[HSE06] CdSiAsP [I2₁2₁2₁, #24], (110) facet, As termination above CdSi, from the bulk band edges: ionization potential = 5.55 eV
[r2SCAN+U] Mn3CrO6 [R-3], (01-12) surface, ending in O over O and Mn, from the bulk band edges: ionization potential = 5.47 eV
[r2SCAN] SrTi(PO4)2 [C2/m], (100) surface, ending in O over O, from the bulk band edges: ionization potential = 9.62 eV
[HSE06] spinel ZnIn2O4 [Fd-3m], (111) surface, ending in half a plane of In over Zn, from the bulk band edges: ionization potential = 5.92 eV
[r2SCAN] ZnB2O4 [C2/c], (110) surface, ending in O over B, from the bulk band edges: ionization potential = 7.79 eV
[r2SCAN] ZrHf₇O₁₆ [P1, #1], (110) facet, 4 O termination above 2 O and HfZr, from the bulk band edges: ionization potential = 6.29 eV
[HSE06] NdP₅ [P2₁/m, #11], (010) facet, NdP termination above P, from the bulk band edges (remark: 4f levels left out): ionization potential = 4.49 eV
[HSE06] In₂CaBa₂P₄ [C2/m, #12], (001) facet, Ba termination above P, from the bulk band edges (remark: The ionisation energy lies outside the usual range, so it may be wrong): ionization potential = 1.90 eV
[HSE06] triclinic V₂Mg₂O₇, (010) facet, O termination above O, O and Mg₂V, from the bulk band edges: ionization potential = 8.71 eV
[r2SCAN] MoZnMg₂N₄ [I-42m, #121], (101) facet, a half-occupied layer of Zn termination above N, from the bulk band edges: ionization potential = 5.04 eV
[r2SCAN] La2SiO5 [C2/c], (001) surface, ending in La over O, from the bulk band edges: ionization potential = 5.07 eV
[HSE06] GeB3 [Imma], (011) surface, ending in 2 B over GeB3, from the bulk band edges: ionization potential = 6.44 eV
[HSE06] triple perovskite Nb₂CoBa₃O₉, (10-11) facet, a half-occupied layer of CoO₂ termination above BaO, from the bulk band edges: ionization potential = 5.60 eV
[HSE06] hexagonal GeSb₄Te₇ [P-3m1, #164], (0001) facet, Te termination above Sb, Te and Sb, from the bulk band edges: ionization potential = 4.68 eV
[r2SCAN] SnBe₂SiAs₄ [I-4, #82], (110) facet, As termination above BeSi, from the bulk band edges: ionization potential = 5.30 eV
[r2SCAN+rVV10] GeSiS3 [P21/c], (110) surface, ending in Ge over 2 S, from the bulk band edges: ionization potential = 5.75 eV
[HSE06] SnZn₂SiAs₄ [I-42m, #121], (101) facet, Sn termination above As, from the bulk band edges: ionization potential = 4.65 eV
[HSE06] Sn₂BF₇ [Pnma, #62], (100) facet, 2 F termination above SnB, F, 2 F, F and F, from the bulk band edges: ionization potential = 7.68 eV
[HSE06] TaFeSr₂O₆ [P2₁/c, #14], (10-1) facet, a half-occupied layer of O termination above a half-occupied layer of O and O, from the bulk band edges: ionization potential = 7.37 eV
[r2SCAN] CuRhSiS4 [Imma], (101) surface, ending in Cu over 3 S, from the bulk band edges: ionization potential = 6.22 eV
[HSE06] Cd2OS [Cm], (30-1) surface, ending in OS (out of CdO2S2) over 2 Cd, from the bulk band edges: ionization potential = 6.53 eV
[HSE06] MgSe₂ [Pnnm, #58], (101) facet, Se termination above Mg, from the bulk band edges: ionization potential = 5.90 eV
[r2SCAN] IrLaO₃ [Pnma, #62], (010) facet, a half-occupied layer of Ir termination above O, from the bulk band edges: ionization potential = 5.37 eV
[r2SCAN] Tl₃PO₄ [P6₃, #173], (13-40) facet, a half-occupied layer of Tl₂O₂ termination above 2 Tl, PO, 2 O, a half-occupied layer of Tl₂O₂ and 2 Tl, from the bulk band edges: ionization potential = 5.23 eV
[HSE06] quadruple perovskite Mn₄Cu₃CaO₁₂, (110) facet, 2 O termination above O, from the bulk band edges: ionization potential = 7.27 eV
[r2SCAN] ferroselite (FeSe₂), (101) facet, Se termination above Fe, from the bulk band edges: ionization potential = 4.97 eV
[r2SCAN] URbO₃Cl [P2₁/m, #11], (001) facet, Cl termination above RbO, from the bulk band edges: ionization potential = 7.10 eV
[r2SCAN+U] MoCa₂O₄ [Pbca, #61], (100) facet, O termination above O and Ca₂Mo, from the bulk band edges: ionization potential = 4.13 eV
[r2SCAN+rVV10] Cd₂Ge₂As₃P [C2, #5], (100) facet, a half-occupied layer of As termination above CdGe, from the bulk band edges: ionization potential = 5.13 eV
[r2SCAN] GdInO3 [P63cm], (21-30) surface, ending in half a plane of O over 0.5 In (out of GdInO), half a plane of O, GdIn0.5O2 (out of GdInO3) and GdInO3, from the bulk band edges: ionization potential = 5.75 eV
[r2SCAN+rVV10] ZrSeS₂ [P2₁/m, #11], (102) facet, a half-occupied layer of S termination above Se, a half-occupied layer of S and Zr, from the bulk band edges: ionization potential = 5.56 eV
[r2SCAN] α-VAg₃O₄, (31-2) facet, O termination above 2 O, from the bulk band edges: ionization potential = 5.55 eV